Calculated properties

Within DFT (r2SCAN), Sr2RhPtIn4 (Amm2, no. 38) is found to have a mean Sr Bader volume of 19.6 Å3, a mean Rh Bader volume of 24.8 Å3, a mean Pt Bader volume of 27.9 Å3 and a mean In Bader volume of 25.8 Å3. Within DFT (r2SCAN), Mn3Pt5 (Cmmm, no. 65) is found to have a magnetization of 0.42 T and a spin polarization at the Fermi level of -18 %. Experiment gives Ho3Al5O12 (Ia-3d) a density of 6.3 g/cm³ (garnet). Ho3Al5O12 (Ia-3d) was studied in DFT (r2SCAN) (remark: 4f levels left out), where its E_above_hull equals 0.0 meV per atom and its density equals 6.38 g cm⁻³. NiRuIr2 (P4/mmm) was studied in DFT (r2SCAN), where its total magnetic moment per atom equals 0.18 μ_B/atom. KMn2InCl8 (C2/m, no. 12) was studied in r2SCAN+U+rVV10, where its E_above_hull equals 77 meV per atom and its density equals 2.89 g cm⁻³. K2LiPuCl6 (P21/c) was studied in r2SCAN+U, where its volume equals 27.4 Å3/atom. Within r2SCAN+U, La2ZnNiO6 (C2/m, no. 12) is found to have an electron effective mass along [010] of 0.72 m0, an effective mass of electrons at an angle of 3° to the crystallographic c axis of 0.89 m0 and an effective electron mass at 3° to the a* axis of 1.4 m0. Within r2SCAN+rVV10, tetrasulfur dinitride (P42nm, no. 102) is found to have a per-atom electron population of the occupied N(2p) states of 3.4, an occupied N 2p band centre relative to the VBM of -4.18 eV, a per-atom electron population of the occupied S(3p) states of 3.4 and an occupied S 3p band centre relative to the VBM of -3.92 eV. BaAu2Al4 (Pnma) was studied in DFT (r2SCAN), where its nearest-neighbour Au–Al distance equals 2.52 Å and its nearest-neighbour Ba–Al distance equals 3.43 Å. Within r2SCAN+rVV10, vacancy-ordered double perovskite Cs2PdBr6 (Fm-3m) is found to have a nearest-neighbour Pd–Br distance of 2.49 Å and a nearest-neighbour Cs–Br distance of 3.74 Å. Within r2SCAN+rVV10, K2HoYSe4 (P2/m, no. 10) is found to have a mean K Bader volume of 21.1 Å3, a mean Ho Bader volume of 16.1 Å3, a mean Y Bader volume of 15.2 Å3 and a mean Se Bader volume of 38.2 Å3. Sr2ZrVO6 (P-1, no. 2) was studied in r2SCAN+U shifted to the HSE06 gap, where its refractive index n (λ → ∞) equals 2.12, its optical permittivity ε_opt equals 4.49, its index of refraction at 589 nm equals 2.20, its birefringence Δn at long wavelengths equals 0.036, its Δn(589 nm) equals 0.062 and its photon energy hν at the 1 per micron onset of direct absorption equals 2.80 eV. Within DFT (r2SCAN), MgB7 (Imma) is found to have an average electron effective mass of 0.62 m0. Ti12In3Sn (Pmmm, no. 47) was studied in DFT (r2SCAN), where its magnetization equals 0.55 T and its spin polarization at the Fermi level equals 25 %. Within DFT (r2SCAN), ordered CuGa0.75Al0.25Se2 (P1, no. 1) is found to have a density of states effective mass for electrons of 0.11 m0, a Nc at 300 K of 8.8e+17 cm⁻³, a ΔE to next CB of 1.29 eV, an effective mass of holes of 0.71 m0, a mdh* of 0.80 m0 and an effective density of states at the valence band edge at 300 K of 1.8e+19 cm⁻³. Within DFT (r2SCAN), Ti2V2Mo3 (R-3m, no. 166) is found to have a mean imaginary part of the interband dielectric function from 800 to 2500 nm of 52.